Within SCAN, trigonal Al₄YLi [P3̄m1] is found to have a heat of formation of -0.3 eV per atom.
tetragonal In₂Sr₃O₆ [I4/mmm] was studied in DFT (PBEsol), where its electron band mass equals 0.29 m_0.
tetragonal NiAu₅ [P4/mmm] was studied in MACE-MPA-0 (machine-learned potential), where its Hill shear modulus equals 24.86 GPa, its polycrystalline Young's modulus (Hill) equals 70.38 GPa, its elastic tensor component C11 equals 175.9 GPa, its elastic tensor component C12 equals 115.0 GPa, its elastic tensor component C13 equals 130.7 GPa and its elastic tensor component C33 equals 148.5 GPa.
Within SOGGA, cubic NiIrScMg [F4̄3m] is found to have a density of states within about 0.2 eV of the Fermi energy of 0.363 states/eV per atom and a Fermi velocity averaged over the Fermi surface of 4.100 10⁵ m/s.
hexagonal Zn₄YCd [P6/mmm] was studied in DFT (PBEsol), where its heat of formation equals -0.3 eV per atom.
Within HSE06 hybrid DFT, MgSiO3 post-perovskite [Cmcm] (+2.25% shear strain between [010] and [100]) is found to have a nearest-neighbor distance averaged over all atoms of 1.835 angstrom, a minimum first-shell distance around O of 1.788 angstrom and a longest O–neighbour distance in the first coordination sphere of 1.808 angstrom.
CuGa3As2Te2 [P-4m2] (+0.5% biaxial strain in the (110) plane) was studied in DFT (PBEsol) (remark: without LO-TO splitting), where its ω_max(Γ) equals 252 cm⁻¹.
rhombohedral CrZnF₆ [R3̄] was studied in GAM, where its largest on-site spin moment equals 2.162 μB.
Within DFT (PBEsol), cubic AlRh₇ [Fm3̄m] (remark: without LO-TO splitting) is found to have an ω_max(Γ) of 286 cm⁻¹.
orthorhombic Cu₂GeSe₂Te [Imm2] was studied in DFT (PBEsol), where its density of states within about 0.2 eV of the Fermi energy equals 0.089 states/eV per atom, its Hill shear modulus equals 27.47 GPa, its polycrystalline Young's modulus (Hill) equals 72.46 GPa, its VRH Poisson's ratio equals 0.319, its longitudinal wave velocity of the polycrystalline aggregate equals 4.176 km/s and its shear sound speed (polycrystalline) equals 2.154 km/s.
Within HSE06 hybrid DFT, tetragonal SnAg₂Ni₂Sb [P4mm] is found to have a lowest optical phonon frequency at Γ (imaginary shown as negative) of 62.92 cm⁻¹.
Within DFT (PBEsol), Ti5NbC2N4 [Amm2] is found to have a heat of formation of -1.0 eV per atom.
Within r²SCAN+D3(BJ), Ti2VSi2Ge [Cmmm] is found to have a heat of formation of -0.5 eV per atom.
orthorhombic In₃CrNb₂Hf₆ [Cmmm] was studied in r2SCAN meta-GGA, where its heat of formation equals -0.1 eV per atom.
tetragonal CuScMg₂ [I4/mmm] was studied in r2SCAN meta-GGA, where its density of states within about 0.2 eV of the Fermi energy equals 0.668 states/eV per atom.
orthorhombic Sn₃Si₆C [Imm2] (at 4 GPa) was studied in DFT-LDA, where its computed band-gap energy equals 0.0 eV.
Within r2SCAN meta-GGA, rhombohedral LaCaAsS [R3m] is found to have a density of 4.410 g cm⁻³, a nearest-neighbor distance averaged over all atoms of 2.984 angstrom, an a-axis length of 4.267 angstrom, a c-axis length of 20.48 angstrom and a mean bond length between the S site and its 6 nearest neighbours of 3.009 angstrom.
Within HSE06 hybrid DFT, InGaNSb [Pm] (remark: doubtful) is found to have a density of states within about 0.2 eV of the Fermi energy of 0.227 states/eV per atom.
tetragonal ScGaCu₂Te₄ [I4̄] was studied in DFT-LDA, where its electron band mass equals 0.54 m_0.
Within optB86b-vdW, tetragonal In₂RhPt [P4/mmm] (remark: doubtful: it includes the strain energy of another functional's geometry) is found to have a heat of formation of -0.4 eV per atom.
monoclinic HgZn₃Mg₂O₆ [C2] was studied in r²SCAN+D3(BJ)-ATM, where its hole effective mass (harmonic mean over directions) equals 1.080 m_0.
Within r²SCAN+D3(BJ), triclinic In₃TlH₄Se₄ [P1] (on the lattice of TlIn3H4S4) (remark: without LO-TO splitting) is found to have an ω_max(Γ) of 4339 cm⁻¹.
cubic RuYK₂O₆ [Fm3̄m] was studied in r2SCAN meta-GGA, where its heat of formation equals -2.0 eV per atom.
tetragonal Rb₃CsTe₂ [P4̄m2] was studied in DFT (PBEsol), where its low-frequency dielectric constant equals 6.